DFT results

crystal  space group  system  theory  CBM effective mass [m_0]
indium monoselenide (InSe)  -  ultrathin sheet, +0.75% biaxial strain in its plane  DFT-PBEsol  0.17
Ca2BiNbO6  I4/m  -  DFT-PBE  0.62
orthorhombic Ba3HfZr2O9  Cmmm  -1.5% biaxial strain in the (001) plane  DFT-PBE  0.46
hexagonal NaLiS2  P63/mmc  +1.5% biaxial strain in the (0001) plane  DFT (LDA)  0.37